DFT results

| formula | space group | case | functional | WF [eV] |
|---|---|---|---|---|
| ZrTiN2 | P4/mmm | (110) surface, 4.4 Å film | DFT-LDA | 2.84 |